DFT results

interstitial H in amorphous In-Hf-Zn oxide (In:Hf:Zn = 3:1:2)
functional: HISS
remark: a learned potential made the glass; leaves out levels buried in the valence band
standard deviation over sites of the filled Kohn-Sham level of H (charge -1): 0.23 eV